DFT results

| Formula | System | Method | Remark | Result |
|---|---|---|---|---|
| NH2/NH-terminated amorphous Si3N4 (4.3 NH2/nm², 4.3 NH/nm²) | reaction N-H* + MoO2Cl2 → N-MoO2Cl* + HCl at a full inhibitor layer of dichlorodimethylsilane (bound by SiMe2Cl2 + H* → SiC2H6Cl* + HCl; 2.6 per nm²), less one molecule per cell,, 1.16 nm² cell | r²SCAN+rVV10 | not checked against measurements; its edge-sharing tetrahedra may be unusually reactive; one patch of a glass that a learned potential made; the slab has a lower form | reaction energy (from the separated reactants to the separated products) 0.26 eV |
| splitting of Mo(CO)(NO)* into co-products Mo(NO)* and CO* on the (321) face of molybdenum | - | rev-vdW-DF2 | this method puts whole depositions too far uphill; a ligand is bound by another atom than usual | reaction energy (each species adsorbed separately) 0.36 eV |